r2SCAN+rVV10 predicts that orthorhombic NbAgCs2S4 (space group Fddd, #70) (calculated at 300 K) has a lattice thermal conductivity along the a axis within a single 100 nm grain of 0.71 W/m·K, a lattice thermal conductivity along the b axis within a single 100 nm grain of 0.32 W/m·K and a single-grain lattice thermal conductivity κ_l (c axis, 100 nm grain) of 0.28 W/m·K.
r²SCAN predicts that hexagonal CuCaAs (space group P63/mmc, #194) (calculated at 600 K) has a lattice thermal conductivity along the a axis within a single 100 nm grain of 2.5 W/m·K, a lattice thermal conductivity along the b axis within a single 100 nm grain of 2.5 W/m·K and a single-grain lattice thermal conductivity κ_l (c axis, 100 nm grain) of 1.2 W/m·K.
r²SCAN predicts that orthorhombic Pd3SrO6 (space group Cmmm, #65) (calculated at 300 K) has a lattice thermal conductivity along the a axis within a single 100 nm grain of 15 W/m·K, a lattice thermal conductivity along the b axis within a single 100 nm grain of 13 W/m·K and a single-grain lattice thermal conductivity κ_l (c axis, 100 nm grain) of 19 W/m·K.
r2SCAN+rVV10 gives Al2Te5 (space group C2/m) (at 600 K) a lattice thermal conductivity along the a axis within a single 100 nm grain of 0.29 W/m·K, a lattice thermal conductivity along the b axis within a single 100 nm grain of 2.7 W/m·K and a single-grain lattice thermal conductivity κ_l (c axis, 100 nm grain) of 0.46 W/m·K.
r2SCAN+rVV10 gives hexagonal CaAs (space group P-62m, #189) (calculated at 300 K) a lattice thermal conductivity along the a axis within a single 100 nm grain of 3.5 W/m·K, a lattice thermal conductivity along the b axis within a single 100 nm grain of 3.5 W/m·K and a single-grain lattice thermal conductivity κ_l (c axis, 100 nm grain) of 3.4 W/m·K.
r²SCAN predicts that VCr2Ga (space group Ama2) (at 300 K) (remark: metallic, and in good metals electrons carry most of the heat; the lattice part leaves out scattering by electrons, so may be too high) has a lattice thermal conductivity along the a axis within a single 100 nm grain of 14 W/m·K, a lattice thermal conductivity along the b axis within a single 100 nm grain of 12 W/m·K and a single-grain lattice thermal conductivity κ_l (c axis, 100 nm grain) of 12 W/m·K.
r²SCAN predicts that triclinic IrP2O7 (space group P-1, #2) (calculated at 300 K) has a lattice thermal conductivity along the a axis within a single 100 nm grain of 5.5 W/m·K, a lattice thermal conductivity along the b axis within a single 100 nm grain of 4.3 W/m·K and a single-grain lattice thermal conductivity κ_l (c axis, 100 nm grain) of 4.2 W/m·K.
r²SCAN predicts that tetragonal Bi2SmO4Br (space group P4/mmm, #123) (calculated at 600 K) has a lattice thermal conductivity along the a axis within a single 100 nm grain of 3.6 W/m·K, a lattice thermal conductivity along the b axis within a single 100 nm grain of 3.6 W/m·K and a single-grain lattice thermal conductivity κ_l (c axis, 100 nm grain) of 0.58 W/m·K.